{"compound": "Cd5Hg2Te7", "space_group": "Cm", "system": "neutral mercury-on-tellurium antisite (site 6 of 7), supercell size: 42 atoms", "method": "r2SCAN meta-GGA", "remark": "doubtful", "net spin magnetic moment per cell [μB]": 0.222, "maximum atom-resolved spin moment [μB]": 0.032}
{"compound": "Nb2TiVO8", "space_group": "Cmmm", "system": "(100) slab, thickness t = 9.9 Å", "method": "DFT (PBEsol)", "remark": "doubtful: the cell isn't fully relaxed", "surface energy [J m-2]": 0.98}
{"compound": "MgBe2N2", "space_group": "P-3m1", "system": "neutral nitrogen vacancy, supercell size: 45 atoms", "method": "HISS", "computed largest eigenvalue gap in the neighborhood of the Fermi level [eV]": 3.049, "computed gap between the highest occupied and lowest unoccupied levels [eV]": 1.353, "net spin magnetic moment per cell [μB]": 1, "maximum atom-resolved spin moment [μB]": 0.078}
{"compound": "Sr4CaTe5", "space_group": "I4/mmm", "system": "(110) surface, 6.6 Å film", "method": "r²SCAN+D4", "computed band-gap energy [eV]": 2.50}
{"compound": "Li2RuSnO6", "space_group": "Pnn2", "method": "MACE-MPA-0 (machine-learned potential)", "enthalpy of formation [eV per atom]": -1.55}
{"compound": "Mg3V2O8", "space_group": "Cmce", "system": "Bi substituting for Mg (site 2 of 2), 1 in 6", "method": "DFT (PBEsol)", "computed largest eigenvalue gap in the neighborhood of the Fermi level [eV]": 2.302, "computed gap between the highest occupied and lowest unoccupied levels [eV]": 0.000, "measured": "undoped Mg3V2O8 (Cmce): optical gap 3.85 eV (fundamental absorption boundary, optical absorption)"}
{"compound": "CsVSe2", "space_group": "C2/c", "system": "(001) slab, thickness t = 5.3 Å", "method": "DFT (PBEsol)", "E_vac − E_CBM [eV]": 3.52}
{"compound": "Ba3ZnN2O", "space_group": "P4/mmm", "system": "(110) slab, thickness t = 5.7 Å", "method": "HSE06 hybrid DFT", "mean nearest-neighbor separation [Å]": 2.232, "slab thickness between the outermost nuclei [Å]": 2.923, "minimum nearest-neighbour distance [Å]": 1.842}
{"compound": "Mg2WRh3", "space_group": "P4/mmm", "system": "lead atom occupying a magnesium lattice site, 1 out of 8", "method": "r2SCAN meta-GGA", "a-axis lattice constant [Å]": 2.921, "cell parameter along the c axis [Å]": 10.53, "mean distance between the dopant and its 12 nearest neighbours [Å]": 2.814, "relative change in volume per atom [%]": 1.951}
{"compound": "α-Rb2Te", "system": "(010) slab, thickness t = 11.0 Å", "method": "r²SCAN+D3(BJ)-ATM", "valence band maximum below the vacuum level [eV]": 3.35, "measured": "Rb2Te (phase not stated): ionisation energy 3.7 eV (photoemission threshold)"}
{"compound": "ScCoCuIn", "space_group": "F-43m", "system": "neutral copper-on-scandium antisite, 32-atom simulation cell, with respect to the elemental phases", "method": "r2SCAN meta-GGA", "remark": "doubtful", "defect formation energy [eV]": 2.18}
{"compound": "Hf2Te", "space_group": "C2/m", "system": "(100) surface, 15.1 Å film", "method": "HSE06 hybrid DFT", "density of states within about 0.2 eV of the Fermi energy [states/eV per atom]": 0.432}
{"compound": "Ag2Cu3", "system": "(101) film, about 8 Å thick, with Ti for the outermost Ag", "method": "DFT (PBEsol)", "mean nearest-neighbor separation [Å]": 2.485, "thickness d from the bottommost to the topmost atom [Å]": 7.201, "shortest interatomic distance between a substituted site and the remainder of the film [Å]": 2.551}
{"compound": "Rh2In9", "space_group": "P21/c", "method": "PET-OMAD-S (machine-learned potential)", "mean atomic volume [Å³ per atom]": 21.4}
{"compound": "MgO8Cl2", "space_group": "P21/c", "system": "sulfur atom occupying a chlorine lattice site, 1 out of 8", "method": "r²SCAN+D3(BJ)-ATM", "computed largest eigenvalue gap in the neighborhood of the Fermi level [eV]": 5.686, "computed gap between the highest occupied and lowest unoccupied levels [eV]": 0.958}
{"compound": "PdZn5", "space_group": "P-62m", "method": "r2SCAN meta-GGA", "enthalpy of formation [eV per atom]": -0.25}
{"compound": "Mg3Hf2TiN6", "space_group": "C2/m", "system": "neutral Mg-on-Hf antisite, 36-atom cell, from the pure elements", "method": "DFT (PBEsol)", "defect formation energy [eV]": 4.82}
{"compound": "CaAl2Si2-type BaMg2As2", "system": "(11-20) slab, thickness t = 8.9 Å", "method": "HSE06 hybrid DFT", "computed band-gap energy [eV]": 1.90}
{"compound": "stannite Cu2ZnGeS4", "system": "vanadium atom occupying a copper lattice site, 1 out of 10", "method": "r²SCAN+rVV10", "remark": "doubtful: the moment doesn't fit the electron count, so bands are partly filled on this k-mesh", "net spin magnetic moment per cell [μB]": 3.63, "maximum atom-resolved spin moment [μB]": 2.401}
{"compound": "CaLa2Pd2", "space_group": "P4/mbm", "system": "neutral calcium self-interstitial, supercell size: 30 atoms", "method": "HSE06 hybrid DFT", "density of states within about 0.4 eV of the Fermi energy [states/eV per atom]": 0.704}
{"compound": "PrTlTe2", "space_group": "R-3m", "method": "HSE06 hybrid DFT", "density of states within about 0.2 eV of the Fermi energy [states/eV per atom]": 0.794, "DOS spin polarization near EF [%]": 92.45, "maximum atom-resolved spin moment [μB]": 2.192}
{"compound": "BaAuGe2", "space_group": "Cmcm", "system": "(001) slab, thickness t = 4.5 Å", "method": "SevenNet-0 (machine-learned potential)", "surface energy [J m-2]": 0.52}
{"compound": "ordered Ta0.375Nb0.625", "space_group": "P4/mmm", "system": "(110) slab, thickness t = 4.6 Å", "method": "HSE06 hybrid DFT", "computed band-gap energy [eV]": 0.00}
{"compound": "RhAg2Zn5", "space_group": "I4/mmm", "system": "(100) slab, thickness t = 7.8 Å", "method": "r2SCAN meta-GGA", "surface energy [J m-2]": 1.22}